First-principles data

* Ga₆P₂AsSb₃ in P3m1, trigonal, uniaxial strain ∥ [0001]: +3.6%: PET-MAD-S 1.6 (machine-learned potential) min. optical phonon freq. at Γ (imag. as negative) 34.39 1/cm
* IrN2 in P21/c, +2.4% uniaxial strain along [010], other dimensions held: SevenNet-l3i5 (machine-learned potential) min. optical phonon freq. at Γ (imag. as negative) 114.9 1/cm
* CuAgBi in P63mc, on the lattice of CuInBi: GGA-PBEsol min. optical phonon freq. at Γ (imag. as negative) 23.51 1/cm
* rhombohedral perovskite NbKO₃: SevenNet-l3i5 (machine-learned potential) min. optical phonon freq. at Γ (imag. as negative) 165.5 1/cm
* rhombohedral FeBiO₃, uniaxial strain ∥ [0001]: -0.5%: HSE min. optical phonon freq. at Γ (imag. as negative) 77.11 1/cm
* β1-AlCu₃ in Fm3̄m, cubic, uniaxial strain ∥ [111]: -0.75%: HSE min. optical phonon freq. at Γ (imag. as negative) 153.1 1/cm
* HgCu₂SiSe₄ in I4̄2m, tetragonal: PBEsol+D3(BJ) min. optical phonon freq. at Γ (imag. as negative) 28.42 1/cm
* Zn₂CdMg₂Se₅ in I4̄m2, tetragonal: HSE min. optical phonon freq. at Γ (imag. as negative) 39.88 1/cm
* TiNbN in P4/nmm, tetragonal: SevenNet-l3i5 (machine-learned potential) min. optical phonon freq. at Γ (imag. as negative) 112.7 1/cm
* CaFe2O4-type In₂SrO₄, (010) biaxial strain, ε∥ = -3%, ε⊥ = 0: r²SCAN min. optical phonon freq. at Γ (imag. as negative) 80.08 1/cm, mean electronic dielectric constant ε∞ 4.123, static refractive index n(0) averaged over directions 2.031
* TiHf₂SSe₅ in Cm, monoclinic: rVV10 min. optical phonon freq. at Γ (imag. as negative) -93.68 1/cm
* TaLaCa₂Se₆ in R3̄, rhombohedral: GGA-PBEsol min. optical phonon freq. at Γ (imag. as negative) 37.51 1/cm
* Ni₂BaP₂ in I4/mmm, tetragonal, ε_biax = +3.6% in the (001) plane: r²SCAN min. optical phonon freq. at Γ (imag. as negative) 28.07 1/cm
* BiAl₄AsSb₂ in R3m, rhombohedral: GGA-PBEsol min. optical phonon freq. at Γ (imag. as negative) 33.19 1/cm
* PdLiKCl₆ in P312, trigonal, ε_biax = -0.8% in the (112̄0) plane: r²SCAN min. optical phonon freq. at Γ (imag. as negative) 45.43 1/cm, mean electronic dielectric constant ε∞ 3.338, static refractive index n(0) averaged over directions 1.827
* AlIrMnTa in F4̄3m, cubic, uniaxial strain ∥ [111]: +1.5%: r²SCAN min. optical phonon freq. at Γ (imag. as negative) 167.2 1/cm